DFT results

We ran PBE0-D3(BJ)//ωB97X-D3(BJ) on gaseous MoOCl(NEt2) (name: chloro(diethylamido)oxomolybdenum) (remark: not checked against measurements; a ground state's spin is unsure) and found that its vertical ionization energy is 7.78 eV, its adiabatic ionization energy is 7.23 eV, its vertical electron affinity is 0.92 eV and its adiabatic electron affinity is 1.18 eV.
We ran r2SCAN-D4//ωB97X-D3(BJ) on gaseous MoF2Cl4 (name: tetrachlorodifluoromolybdenum) (remark: not checked against measurements) and found that its vertical ionization energy is 10.76 eV, its adiabatic ionization energy is 10.23 eV, its vertical electron affinity is 4.14 eV, its adiabatic electron affinity is 4.47 eV and its anion vertical detachment energy is 4.50 eV.
We ran B2GP-PLYP-D3(BJ)//ωB97X-D3(BJ) on gaseous SiCl2(SH) (name: dichloro(sulfanyl)silicon) (remark: not checked against measurements) and found that its vertical ionization energy is 8.55 eV, its adiabatic ionization energy is 7.35 eV, its vertical electron affinity is 1.64 eV, its adiabatic electron affinity is 2.60 eV and its anion vertical detachment energy is 3.49 eV.
We ran ωB97M-V//ωB97X-D3(BJ) on gaseous LaCl3(NH3) (name: amminetrichlorolanthanum) (remark: not checked against measurements) and found that its vertical ionization energy is 10.83 eV, its adiabatic ionization energy is 9.77 eV, its vertical electron affinity is 0.24 eV, its adiabatic electron affinity is 0.63 eV and its anion vertical detachment energy is 1.11 eV.
We ran PBE0-D3(BJ)//ωB97X-D3(BJ) on gaseous GeH2(PH3) (name: dihydrido(phosphine)germanium) (remark: not checked against measurements) and found that its vertical ionization energy is 8.22 eV, its adiabatic ionization energy is 7.56 eV, its adiabatic electron affinity (the anion is in loosely held pieces) is 0.37 eV and its anion vertical detachment energy (the anion is in loosely held pieces) is 1.28 eV.
When gaseous Mo(OH)2 (name: dihydroxomolybdenum) is calculated with CCSD(T)//ωB97X-D3(BJ) (remark: not checked against measurements), the vertical ionization energy is 7.98 eV, the adiabatic ionization energy is 7.02 eV, the vertical electron affinity is 0.70 eV, the adiabatic electron affinity is 0.87 eV and the anion vertical detachment energy is 0.92 eV.
When gaseous AsI (name: arsenic monoiodide) is calculated with PBE0-D3(BJ)//ωB97X-D3(BJ) (remark: not checked against measurements), the vertical ionization energy is 8.50 eV, the adiabatic ionization energy is 8.46 eV and the adiabatic electron affinity is 1.45 eV.
When gaseous CoBr (name: cobalt monobromide) is calculated with PBE0-D3(BJ)//ωB97X-D3(BJ) (remark: not checked against measurements; not a one-electron transition, so may not be a spectrum's first strong band), the vertical ionization energy is 8.48 eV.
We ran ωB97M-V//ωB97X-D3(BJ) on gaseous SiMe(OSiH3) (name: methyl(siloxo)silicon) (remark: not checked against measurements) and found that its vertical ionization energy is 8.44 eV, its adiabatic ionization energy is 7.92 eV, its vertical electron affinity is 0.03 eV, its adiabatic electron affinity is 0.26 eV and its anion vertical detachment energy is 0.52 eV.
When gaseous InH2(OSiMe3) (name: dihydrido(trimethylsiloxo)indium) is calculated with CCSD(T)//ωB97X-D3(BJ) (remark: not checked against measurements), the vertical ionization energy is 9.82 eV, the adiabatic ionization energy is 8.74 eV, the vertical electron affinity is 0.25 eV, the adiabatic electron affinity is 0.90 eV and the anion vertical detachment energy is 1.84 eV.
We ran B2GP-PLYP-D3(BJ)//ωB97X-D3(BJ) on gaseous AlH2(SiH3) (name: dihydrido(silyl)aluminium) (remark: not checked against measurements) and found that its vertical ionization energy is 9.76 eV, its adiabatic ionization energy is 8.79 eV, its vertical electron affinity is 0.44 eV, its adiabatic electron affinity is 0.72 eV and its anion vertical detachment energy is 1.33 eV.
When gaseous GaH2(OH2) (name: aquadihydridogallium) is calculated with B2GP-PLYP-D3(BJ)//ωB97X-D3(BJ) (remark: not checked against measurements), the vertical ionization energy is 7.05 eV, the adiabatic ionization energy is 5.71 eV, the vertical electron affinity is 0.08 eV, the adiabatic electron affinity (the anion is in loosely held pieces) is 1.22 eV and the anion vertical detachment energy (the anion is in loosely held pieces) is 2.05 eV.
When gaseous NiS (name: nickel monosulfide) is calculated with PBE0-D3(BJ)//ωB97X-D3(BJ) (remark: not checked against measurements), the vertical ionization energy is 8.63 eV and the adiabatic ionization energy is 8.61 eV.
We ran B2GP-PLYP-D3(BJ)//ωB97X-D3(BJ) on gaseous HfCpMe (name: (cyclopentadienyl)(methyl)hafnium) (remark: not checked against measurements) and found that its vertical ionization energy is 6.30 eV and its adiabatic ionization energy is 5.97 eV.
When gaseous TeOBr (name: bromooxotellurium) is calculated with CCSD(T)//ωB97X-D3(BJ) (remark: not checked against measurements), the vertical ionization energy is 8.82 eV, the adiabatic ionization energy is 8.85 eV and the vertical electron affinity is 2.04 eV.
We ran PBE0-D3(BJ)//ωB97X-D3(BJ) on gaseous InMe2I (name: iododimethylindium) (remark: not checked against measurements) and found that its vertical ionization energy is 8.72 eV, its adiabatic ionization energy is 8.44 eV and its adiabatic electron affinity is 0.97 eV.
When gaseous Ru(Me-amd)(CO)2 (name: dicarbonyl(N,N'-dimethylacetamidinato)ruthenium) is calculated with PBE0-D3(BJ)//ωB97X-D3(BJ) (remark: not checked against measurements), the vertical ionization energy is 7.21 eV, the vertical electron affinity is 1.37 eV, the adiabatic electron affinity is 1.56 eV and the anion vertical detachment energy is 1.79 eV.
We ran PBE0-D3(BJ)//ωB97X-D3(BJ) on gaseous SiF(SH) (name: fluoro(sulfanyl)silicon) (remark: not checked against measurements) and found that its vertical ionization energy is 9.55 eV, its adiabatic ionization energy is 9.26 eV, its vertical electron affinity is 0.42 eV, its adiabatic electron affinity is 0.73 eV and its anion vertical detachment energy is 1.27 eV.
We ran CCSD(T)//ωB97X-D3(BJ) on gaseous RhOCl2 (name: dichlorooxorhodium) (remark: not checked against measurements) and found that its vertical ionization energy is 10.48 eV, its adiabatic electron affinity is 3.45 eV and its anion vertical detachment energy is 4.01 eV.
When gaseous PCl2(OtBu) (name: (tert-butoxy)dichlorophosphine) is calculated with r2SCAN-D4//ωB97X-D3(BJ) (remark: not checked against measurements), the vertical ionization energy is 9.38 eV, the adiabatic ionization energy is 8.52 eV, the adiabatic electron affinity is 1.10 eV and the anion vertical detachment energy is 3.10 eV.
When gaseous MoPhF5 (name: pentafluoro(phenyl)molybdenum) is calculated with B2GP-PLYP-D3(BJ)//ωB97X-D3(BJ) (remark: not checked against measurements), the vertical ionization energy is 9.89 eV, the adiabatic ionization energy (the cation is rearranged) is 8.27 eV, the vertical electron affinity is 3.10 eV, the adiabatic electron affinity is 3.72 eV and the anion vertical detachment energy is 4.11 eV.
We ran B2GP-PLYP-D3(BJ)//ωB97X-D3(BJ) on gaseous RuF(NH2) (name: amidofluororuthenium) (remark: not checked against measurements) and found that its vertical ionization energy is 8.99 eV, its vertical electron affinity is 1.52 eV, its adiabatic electron affinity is 1.61 eV and its anion vertical detachment energy is 1.74 eV.
We ran CCSD(T)//ωB97X-D3(BJ) on gaseous BMe2(NSi2H6) (name: (disilylamino)dimethylborane) and found that its vertical ionization energy is 10.15 eV.
We ran ωB97M-V//ωB97X-D3(BJ) on gaseous Mg(NMe2)(OH) (name: (dimethylamido)(hydroxo)magnesium) (remark: not checked against measurements) and found that its vertical ionization energy is 7.58 eV, its adiabatic electron affinity is 0.28 eV and its anion vertical detachment energy is 0.88 eV.
We ran CCSD(T)//ωB97X-D3(BJ) on gaseous MoF5(OH) (name: pentafluoro(hydroxo)molybdenum) (remark: not checked against measurements) and found that its vertical ionization energy is 13.77 eV, its adiabatic ionization energy is 11.83 eV and its adiabatic electron affinity is 3.80 eV.
When gaseous Zr(NMe2)4 (name: tetrakis(dimethylamido)zirconium (TDMAZ)) is calculated with PBE0-D3(BJ)//ωB97X-D3(BJ) (remark: not checked against measurements), the vertical ionization energy is 7.03 eV and the adiabatic ionization energy is 6.61 eV.
We ran B2GP-PLYP-D3(BJ)//ωB97X-D3(BJ) on gaseous TaF2 (name: tantalum difluoride) (remark: not checked against measurements; a ground state's spin is unsure) and found that its vertical ionization energy is 8.41 eV, its adiabatic ionization energy is 8.04 eV, its vertical electron affinity is 1.38 eV, its adiabatic electron affinity is 1.39 eV and its anion vertical detachment energy is 1.44 eV.
We ran ωB97M-V//ωB97X-D3(BJ) on gaseous AsHF2 (name: difluoroarsine) and found that its vertical ionization energy is 11.27 eV.
When gaseous IrCp(CO)(NMe3) (name: carbonyl(cyclopentadienyl)(trimethylamine)iridium) is calculated with ωB97M-V//ωB97X-D3(BJ) (remark: not checked against measurements), the vertical ionization energy is 6.09 eV, the adiabatic ionization energy is 5.87 eV, the adiabatic electron affinity (the anion is in loosely held pieces) is 0.10 eV and the anion vertical detachment energy (the anion is in loosely held pieces) is 1.84 eV.
When gaseous TeCl(NMe2) (name: chloro(dimethylamido)tellurium) is calculated with CCSD(T)//ωB97X-D3(BJ) (remark: not checked against measurements), the vertical ionization energy is 8.31 eV, the adiabatic ionization energy is 7.90 eV, the vertical electron affinity is 0.20 eV, the adiabatic electron affinity is 1.46 eV and the anion vertical detachment energy is 2.83 eV.
We ran PBE0-D3(BJ)//ωB97X-D3(BJ) on gaseous Al(O)Me (name: methyloxoaluminium) (remark: not checked against measurements) and found that its vertical ionization energy is 9.38 eV, its adiabatic ionization energy is 9.11 eV, its vertical electron affinity is 0.37 eV, its adiabatic electron affinity is 0.92 eV and its anion vertical detachment energy is 1.56 eV.
We ran ωB97M-V//ωB97X-D3(BJ) on gaseous Ir(thd)(CO) (name: carbonyl(2,2,6,6-tetramethyl-3,5-heptanedionato)iridium) (remark: not checked against measurements) and found that its vertical ionization energy is 7.36 eV, its adiabatic ionization energy is 7.19 eV, its vertical electron affinity is 1.04 eV, its adiabatic electron affinity is 1.63 eV and its anion vertical detachment energy is 2.25 eV.